HfO2(-111) (monoclinic, hydroxylated, 2.3 terminal OH nm⁻² + 2.3 bridging OH nm⁻²), surface O atom (bonded to Hf, and to Al of the adsorbate; 0.1 Å above the adsorbate-free surface's top heavy atom) beside the adsorbed product of the step O-H* + O-AlMe(OiPr)* → (O)2Al(OiPr)* + CH4 (earlier: AlMe2(OiPr) monomer binds at O-H and loses Me as CH4), at a coverage of 0.76/nm² by r2SCAN on r2SCAN+rVV10 geometries (remark: the product may have lower forms) -> initial-state Bader charge of O (no core hole) -1.44 e, QTAIM charge of O in the presence of the core hole, including the hole's charge -0.82 e
hydroxyl-covered hexagonal La2O3(0001) bearing 10.0 OH groups per square nanometer, O atom (in C2H6AlO; bonded to H and Al, and to La of the surface; accepting 2 H bonds from O) of the adsorbed product of the step O-AlEt2* + H2O → O-AlEt(OH)* + C2H6 (earlier: AlEt3 monomer binds at O-H and loses Et as C2H6), at a coverage of 0.83/nm² by r2SCAN on r2SCAN+rVV10 geometries (remark: one of several forms of this termination; the surface is metastable, as it has a lower form; the product may have lower forms; a little less sure, as it converged slowly) -> QTAIM charge of O in the presence of the core hole, including the hole's charge -0.84 e, increase in the adsorbate's Bader electron population with the core hole (an overestimate of the charge transfer) 0.15